| compound | symmetry | theory | lowest optical phonon at the zone centre (negative if imaginary) [cm⁻¹] |
|---|---|---|---|
| monoclinic BaSrBi₄O₁₂ | P2/m | MACE-MPA-0+D3(BJ) (machine-learned potential) | 37.36 |